rev-vdW-DF2 gives an ordered monolayer of the phosphonic acid C4H11O3P (R-PO(OH)2 → RPO3* + H2, R = butyl) on clean Cu(111) (surface density 3.64 molecules per nm², 1 in each cell) (remark: not checked against measurements) a per-molecule reaction energy ΔEr (from the uncoated surface and gaseous reactant, ΔEr < 0 favorable) of -0.54 eV, a grafting energy per unit area from the vapour onto the ungrafted surface (negative = favourable) of -2.0 eV/nm² and a work function of the unfunctionalized surface of 5.07 eV.